DFT results

| crystal | symmetry | system | theory | remark | mean in-plane true stress σ∥ (biaxial ε = 9%) [GPa] | mean in-plane true stress σ∥ (biaxial ε = 10%) [GPa] | mean in-plane true stress σ∥ (biaxial ε = 11%) [GPa] | mean in-plane true stress σ∥ (biaxial ε = 12%) [GPa] |
|---|---|---|---|---|---|---|---|---|
| TaAl3 (tantalum trialuminide) | I4/mmm | D0_22 structure, biaxial tension in (100) with ε₁₁ = ε₂₂, σ₃₃ = 0 along the plane normal | r2SCAN meta-GGA | past the first instability in r2SCAN | 16.4 | 16.7 | 16.2 | 13.6 |